* a-SiO2 with an OH site density of 4.1 sites/nm², reaction [C3H8Si]H* + RuO4 → [C3H8Si]ORuO2(OH)* at a full inhibitor layer of (dimethylamino)trimethylsilane (bound by SiMe3(NMe2) + H* → SiC3H9* + C2H7N; 2.8 per nm²), 1.45 nm² supercell, gas pressure 10 Pa: transition-state theory on HSE06-D3(BJ)//r2SCAN+rVV10 (remark: not checked against measurements; an unconfirmed saddle; one patch of a glass that a learned potential made; the product can fall back, so it assumes a further step that takes 1 s; the slab has a lower form; with estimated vibrations) log10 of the net rate per site in s⁻¹, ignoring competing reactions (150 °C) -7.8, log10 of the net rate per site in s⁻¹, ignoring competing reactions (250 °C) -6.2, log10 of the net rate per site in s⁻¹, ignoring competing reactions (350 °C) -5.1
* the gas-phase reaction SiH2(NEt2)2 + H2O → SiH(NEt2)2(OH) + H2: transition-state theory on ωB97M(2)//PBE0-D3(BJ) (remark: not checked against measurements; the barrier from the reactants' complex may be much higher) log10 of the rate per molecule in s⁻¹ under 100 Pa of the co-reactant (200 °C) -12.1, log10 of the rate per molecule in s⁻¹ under 100 Pa of the co-reactant (300 °C) -9.7, log10 of the rate per molecule in s⁻¹ under 100 Pa of the co-reactant (400 °C) -8.0
* reaction CpH* → (Cp)* + H* on Ni/Si-terminated NiSi(010) (axes b < a < c): rev-vdW-DF2 C-H distance in the transition state (breaking bond) 1.70 Å, magnitude of the transition state's imaginary frequency (rigid slab) 689 cm-1, net Bader charge on the adsorbate in the transition state -1.51 e, zero-point correction to the forward barrier -0.18 eV
* elementary step SiF2(CH3)2* + * → SiF2CH3* + CH3* on Ru(0001): harmonic transition-state theory on r2SCAN+rVV10//rev-vdW-DF2 (remark: the same calculation in rev-vdW-DF2 missed its lab check on barriers) log10 of the forward rate constant in s⁻¹ (200 °C) 5.0, log10 of the forward rate constant in s⁻¹ (300 °C) 6.0, log10 of the forward rate constant in s⁻¹ (400 °C) 6.7, log10 of the backward rate constant in s⁻¹ (300 °C, per site at unit coverages) -2.3, log10 of the reaction probability per collision from the gas (300 °C) -5.1
* reaction 3 MoO2Br2(g) + 5 Si2Cl6(g) + 15 H2(g) → Mo3Si(s) + 3 SiBr2(g) + 6 SiO(g) + 30 HCl(g): RPBE//rev-vdW-DF2 (remark: this method missed its lab check, putting depositions too far uphill) electronic reaction energy 29.18 eV, reaction free energy with each gas at 1 bar (200 °C) 16.78 eV, reaction free energy with each gas at 1 bar (300 °C) 14.30 eV, reaction free energy with each gas at 1 bar (400 °C) 11.85 eV
* a free-standing (-111) film of 6 cation layers cut from monoclinic (P21/c) Hf0.5Zr0.5O2, Hf and Zr in alternate planes, 2×1 cell, bare: r2SCAN+rVV10 (remark: not checked against measurements) mean bond length in cation layer 1 (counted from the surface, mean of both faces) 2.115 Å, mean bond length in cation layer 2 (counted from the surface, mean of both faces) 2.133 Å, mean bond length in cation layer 3 (counted from the surface, mean of both faces) 2.133 Å
* Si (Fd-3m) with Al on 1.85% of the Si sites (9.2×10²⁰ cm⁻³), periodic array of neutral dopants, at the undoped r2SCAN lattice, no spin-orbit coupling: LAK on r2SCAN geometries (remark: the same calculation in HSE06 missed its lab check) optical effective mass of the holes 0.405 m_e, unscreened plasma energy 1.77 eV
* baddeleyite-type HfO2, (Si_Hf + V_O) complex, charge +2, at a 3-fold site of O and a 4-fold site of O, C1 symmetry, atom: the defect's Si, with 4 O as neighbours: DFT (r2SCAN) on-site force constant (stiffest axis, with all other atoms held) 36.6 eV/Å², on-site force constant (middle axis, with all other atoms held) 34.2 eV/Å², on-site force constant (softest axis, with all other atoms held) 30.4 eV/Å²
* Ir [Fm-3m, cubic], C_i, minimum-energy position, 6 Ir around C, diamond as the C source: PBEsol on rescaled r2SCAN geometries (remark: the same calculation in r2SCAN missed its lab check on heats of solution) solution energy (without zero-point energy) 2.73 eV
* N on O's site in amorphous In2O3, at an O site originally bonded to In at 2.12 Å, In at 2.13 Å, In at 2.26 Å, In at 2.36 Å, Fermi level at the conduction band minimum, against ½N2 and ½O2: HSE06 (relaxed in HSE06) (remark: a learned potential made the glass; not checked against measurements, and a related check on crystals missed; one site in one model) formation energy (charge +1) 5.19 eV, formation energy (charge -1) 4.19 eV
* the reaction CH3O* → CH3* + O* on Al-terminated θ-CuAl2(001): harmonic transition-state theory on rev-vdW-DF2 (remark: this method missed its lab check on barriers) log10 of the forward rate constant in s⁻¹ (200 °C) 2.8, log10 of the forward rate constant in s⁻¹ (300 °C) 4.8, log10 of the forward rate constant in s⁻¹ (400 °C) 6.2, log10 of the backward rate constant in s⁻¹ (300 °C, per site at unit coverages) -8.9
* C on B's site beside C on N's site in free-standing monolayer h-BN: r2SCAN+rVV10 + SOC (remark: the conduction band edge is a weakly bound state; such values missed their lab check) transition level below conduction band (+1/0) 5.56 eV
* Ge4Se3S [P-1, triclinic], C_i, ordered alloy: DD-RSH-CAM (remark: a lower state may be missing; a further charge may be stable; this method missed its lab check) lowest stable charge -2 e
* O interstitial in amorphous In-Ga-Zn-O (In:Ga:Zn = 2:1:1), site hosting a peroxo group at defect charge 0, one O bound to two In (2.25, 2.34 Å) and the other to three In (2.23, 2.29, 2.30 Å): hybrid DFT (HSE06) (remark: a learned potential made the glass; not checked against measurements, and a related check on crystals missed; the RPA puts such levels lower in energy; one site in one model) transition level below conduction band (0/-2) 0.70 eV
* pristine surface of amorphous InGaZnO4, Hf atom (bonded to 4 Cl, and to 2 O of the surface) of intact adsorbed HfCl4, 0.86 nm⁻² coverage: PBEsol ΔSCF on r2SCAN+rVV10 geometries (remark: its lab check passed, but had no case like this; one small patch, and a learned potential made the glass; its calibration, in a metal, may not carry over; less sure for a transition metal in a compound) core-level Hf 4f7/2 binding energy (from the vacuum level of the adsorbate-free surface, calibrated to one measured line) 22.66 eV
* H interstitial in amorphous In-Ga-Zn-O (In:Ga:Zn = 1:1:4), structure 2, 156 atoms per cell, EF = EC, μ = ½E(H2): HSE06 (relaxed in HSE06) (remark: a learned potential made the glass; the activation energy is too high, to judge by measurements) lowest formation energy plus long-range migration barrier (charge +1) 0.17 eV
* amorphous 3:1:2 indium-gallium-zinc oxide, O atom (bonded to 1 In and 3 Zn at 1.95 to 2.09 Å), no defects, quench #2: LAK on r2SCAN geometries (remark: such values missed their lab check; a learned potential made the glass) quadrupole coupling C_Q of ¹⁷O 3.09 MHz
* the reaction Rh(CH3C(O)CHC(CH2)O)* → Rh* + CH3C(O)CHC(CH2)O* on Rh(211): optB88-vdW//rev-vdW-DF2 (remark: this method puts whole depositions too far uphill) reaction energy (each species adsorbed separately) 0.37 eV
* PtAl2 [Fm-3m, cubic], vacancy-mediated Pt self-diffusion jump, jump vector (0, 0.5, 0.5) in fractional coordinates, jump length 4.18 Å: DFT (r2SCAN) (remark: not checked against measurements; the jump passes through an intermediate minimum) energy barrier 2.90 eV
* Al(NMe2)3 adsorbed on bare Cu(111), coverage 0.67 per nm², intact: vdW-DF2 (remark: the same calculation in r2SCAN+rVV10 missed its lab check; counts from the monomer, though the vapour can be largely dimers) adsorption energy (negative if bound) -0.76 eV
* SrTiO3 crystallized in a perovskite lattice, (001) thin film, -2% in-plane biaxial strain, I4cm, pseudocubic setting with a ≤ b, single domain, clamped cell, 0 K: r2SCAN+rVV10 with PBEsol's Born charges and ε∞ (remark: this method missed its lab check; the cell is polar, so this may be a frozen ferroelectric's response; r2SCAN+rVV10 missed a lab check of how strain shifts anatase's soft mode; omits the quantum motion that keeps real SrTiO3 non-polar) polarization induced by 1 MV/cm (normal to the film, in the softer sense) 6.79 μC/cm², energy density stored at 1 MV/cm (normal to the film, in the softer sense) 3.84 J/cm³
* a Ga dangling bond (backed by two As and one O) near the interface of Al2O3 on cation-terminated In0.5Ga0.5As(001), 0.5 Å into the In0.5Ga0.5As from interface 2, the lower cation-terminated (001) face of In0.5Ga0.5As against Al2O3, total charge 0, reaction: Ga-H → bare Ga + H in a nearby bond: HISS (remark: one path at one site in one model; the bonds that change differ from those named; not checked against measurements) forward barrier 1.39 eV
* monoclinic Ga2O3, V_O, charge +1, spin 1/2, on the O site with 3 Ga at a mean 1.91 Å, about Cs symmetry, nucleus: Ga with 5 O at 1.90 to 2.03 Å, 3.49 Å from the atom with the most spin, mean of 2 alike: DD-PBE0 on HSE06 geometries (remark: this charge is never the stable one; the isotropic part lacks core polarization) isotropic ⁶⁹Ga hyperfine coupling a 85.6 MHz, axial ⁶⁹Ga hyperfine coupling b (A∥ = a + 2b) 7.48 MHz
* amorphous Al2O3 surface with F at an areal density of 7.2 atoms/nm², N atom (bonded to 2 C and Si, and to Al of the surface) of intact adsorbed SiH3(NiPr2), 0.90 nm⁻² coverage: r2SCAN+rVV10 (remark: one small patch, and a learned potential made the glass; the surface is metastable, as it has a lower form; a bond of the surface opens) shortest bond length N-C 1.54 Å, longest bond length N-C 1.55 Å, bond length N-Si 1.81 Å, bond length N-Al (to the surface) 2.12 Å, height above the adsorbate-free surface's top heavy atom 0.6 Å
* gaseous Si(CF3)Cl2, name: dichloro(trifluoromethyl)silicon: B2GP-PLYP-D3(BJ)//ωB97X-D3(BJ) adiabatic electron affinity 2.99 eV
* silicon (100)-(2×1) with a single fluorine on each dimer atom, etch step (*Ge)SiF3 → *GeF + SiF2(g) (SiF2 leaving; once the site has reacted with 2 F2; Ge in place of three of the site's Si neighbours), cell area 1.18 nm²: RPBE//r2SCAN+rVV10 (remark: not checked against measurements) reaction energy (to the adsorbed products, before desorption) 2.15 eV
* the gas-phase dissociative electron attachment e⁻ + HfClBr → HfBr⁻ + Cl: B2GP-PLYP-D3(BJ)//ωB97X-D3(BJ) (remark: not checked against measurements) thermochemical threshold energy at 0 K 4.71 eV
* TiN [Fm-3m, cubic], Si_Ti: RPBE on r2SCAN geometries (remark: not checked against measurements) solution energy (against bulk Si and bulk Ti) 3.55 eV
* adsorbate layer of CN on TaSi2(10-12) with Si termination, A = 1.53 nm²: rev-vdW-DF2 (remark: not checked against measurements; the surface itself rearranges; at best metastable in rev-vdW-DF2) mean formation energy per adsorbate (9.2 per nm², against CH4(g), NH3(g) and H2(g)) 2.43 eV
* H-transfer step from adsorbed BH2 to the Co(0001) surface, BH2* → BH* + H*: harmonic transition-state theory on rev-vdW-DF2 (remark: this method missed its lab check on barriers) log10 of the forward rate constant in s⁻¹ (200 °C) 12.3, log10 of the forward rate constant in s⁻¹ (300 °C) 12.6, log10 of the forward rate constant in s⁻¹ (400 °C) 12.7, log10 of the backward rate constant in s⁻¹ (300 °C, per site at unit coverages) 11.8
* an O vacancy near the interface of GeO2 on Ge(001), 0.6 Å into the amorphous GeO2 from interface 1, total charge 0, reaction: Ge-Ge + H2O → Ge-OH + H-Ge: DFT (r2SCAN) (remark: one path at one site in one model; an end point may not be fully relaxed; may include a change elsewhere in the stack; the path dips below its start; not checked against measurements) forward barrier 0.53 eV, reaction energy (final less initial state) -0.47 eV
* gaseous InMe2(OMe), name: methoxodimethylindium: B2GP-PLYP-D3(BJ)//ωB97X-D3(BJ) (remark: not checked against measurements) vertical ionization energy 9.18 eV, adiabatic ionization energy 8.29 eV, adiabatic electron affinity 0.46 eV, anion vertical detachment energy 1.30 eV